Calculated properties

Calculations on the band of the rock of CH3 bonded to N (mixed with the rock of CH3 bonded to C; the lower in wavenumber of 2 such; 3 modes per cell) at the reacting site before the step O-H* + (O)2Hf(NEtMe)2* → (O)3Hf(NEtMe)* + HNEtMe (earlier: Hf(NEtMe)4 binds at O-H and loses NEtMe as HNEtMe, then the grafted group loses NEtMe as HNEtMe to another O-H) on amorphous SiO2 surface carrying 4.1 × 10¹⁴ OH/cm² (computational cell 1.5 nm² in area) with rev-vdW-DF2 (remark: not checked against measurements; one small patch, and a learned potential made the glass) yield a surface-normal component of the infrared intensity per cell of 5.5 km/mol.